First-principles data

1. Al₁₂Co₈Ge₃Si (R3̄m, #166): r²SCAN ΔE_f -0.33 eV atom⁻¹
2. BaS₄Se₃ (P3, #143): r2SCAN+rVV10 ΔE_f -0.60 eV atom⁻¹
3. AgRhS2 (R-3m): HSE06 ΔE_f -0.56 eV atom⁻¹
4. Gd₂H₂O₂Rb (P6₃/mmc, #194): r²SCAN ΔE_f -1.90 eV atom⁻¹
5. Ge₄Mn₅O₁₈ (C2/m, #12): r²SCAN ΔE_f -1.92 eV atom⁻¹
6. C₂Sc₃ (P2/m, #10): r²SCAN ΔE_f -0.56 eV atom⁻¹
7. åkermanite-type CoO₇Si₂Sr₂: HSE06 ΔE_f -2.88 eV atom⁻¹
8. YThSi2 (Pmma): r²SCAN ΔE_f -0.77 eV atom⁻¹